Computed values

orthorhombic RbInH2 (Cmcm, #63) by r²SCAN+rVV10 => total magnetic moment per atom 0.0 Bohr magnetons per atom
triclinic Ag4Cu4Al8OTe15 (P1, #1), (1-11) slab by r2SCAN meta-GGA => surface energy σ 0.3 J/m^2
inverse spinel zinc orthostannate (Imma, #74), start: HSE06 by G₀W₀@HSE06 => lowest direct HSE06+G0W0 bandgap 3.77 eV, excess of the smallest direct quasiparticle bandgap over the fundamental one in one-shot GW from HSE06 0.04 eV
tetragonal BaBe2N2 (I4/mcm, #140) by r2SCAN meta-GGA => shear modulus G 64 GPa, E 159 GPa
tetragonal AgCuZnSnTe4 (I-4, #82) by HSE06 hybrid DFT => calculated direct gap Eg^dir 0.92 eV, calculated band gap with SOC 0.66 eV
antiperovskite Gd3AlC by r2SCAN meta-GGA => D_calc 7.02 g/cm^3, E_compound − E_competing phases -4 meV/atom, cohesive energy Ec 5.05 eV atom⁻¹, N(EF) 0.08 per eV per atom
tetragonal Tm2Mg3Ru (P4/mmm, #123) by r2SCAN meta-GGA => mean atomic volume 23 Å³ per atom
orthorhombic LiBiO2 (Ibam, #72) by r²SCAN+rVV10 => heat of formation -1.6 eV atom⁻¹
orthorhombic Y4CoCu3 (Pmm2, #25) by r2SCAN meta-GGA => bulk modulus B0 69 GPa
tetragonal Ba2Zr5O9 (P4/mmm, #123) by r2SCAN meta-GGA => shear modulus G 79 GPa, E 204 GPa
CaAgGe (C2/m) by r2SCAN meta-GGA => D_calc 5.63 g/cm^3, E_compound − E_competing phases 63 meV/atom, cohesive energy Ec 3.41 eV atom⁻¹, N(EF) 0.40 per eV per atom
monoclinic Ba8Nb7VO28 (Cm, #8) by HSE06 hybrid DFT => calculated band-gap energy 5.4 eV
hexagonal PaPt2Al (P6_3/mmc, #194), (20-23) slab by r2SCAN meta-GGA => surface energy σ 1.8 J/m^2
orthorhombic SnPOF7 (Pbca, #61), vanadium dopant on a Sn site by the study of a defect (r²SCAN+rVV10, against HSE06's band edges) => E_form (mid-gap Fermi level, growth conditions favoring the defect) -0.11 eV
LaCrO4 (P21/c) by r²SCAN+rVV10 => total magnetic moment per atom 0.2 Bohr magnetons per atom
cubic Nb3Al2C (P4_132, #213), O at an interstitial site by GGA-PBEsol => binding energy of an extra oxygen atom to the host lattice 1.98 eV, volume occupied by a single inserted O atom 8.5 Å³, ΔM_tot of the cell on adding one O atom 0.00 Bohr magnetons
orthorhombic MgB7 (magnesium heptaboride) (Imma, #74), Fe at an interstitial site by the study of a defect (r²SCAN, against HSE06's band edges) => E_form (mid-gap Fermi level, growth conditions favoring the defect) 2.44 eV, interstitial formation energy at mid-gap (elemental reference) 2.02 eV
ilmenite-type zinc metagermanate (R-3, #148) by HSE06 hybrid DFT => electron Fermi-surface complexity factor calculated with the HSE06 hybrid functional 1, me* (HSE06, lightest direction) 0.27 mₑ, largest principal electron effective mass (HSE06) 0.28 mₑ, assured Nv*K* for electrons (HSE06) 1, assured conduction-band density of states effective mass at the HSE06 level 0.27 mₑ, minimum vertical separation between the two lowest conduction bands near the CBM (HSE06, up to 5 eV) 3.80 eV
rhombohedral Dy3CrO6 (R-3, #148), (21-34) slab by band alignment (HSE06, as a correction to r²SCAN) (remark: 4f levels left out) => HSE06 conduction band offset relative to GaAs 3.36 eV, hole barrier height Φh from GaAs (HSE06) 0.09 eV, HSE06 limiting barrier height from GaAs at the most stable surface 0.09 eV
hexagonal KCuSe (P6_3/mmc, #194) by HSEsol => total magnetic moment per atom 0.0 Bohr magnetons per atom
orthorhombic ZrNbO4F (P222_1, #17) by HSEsol => calculated band-gap energy 4.8 eV
MgNiSiO4 olivine by r²SCAN+U => shear modulus G 79 GPa, E 201 GPa
tetragonal NaGaGeS4 (I-4, #82), (110) slab, atoms: as cut by HSE06, as a correction to r²SCAN+rVV10 (remark: from the mean of two faces 0.7 eV apart) => E_vac − E_VBM (HSE06) 6.92 eV, electron affinity χ calculated with HSE06 2.98 eV
cubic IrBe4Al (F-43m, #216) by r²SCAN+rVV10 => bulk modulus B0 194 GPa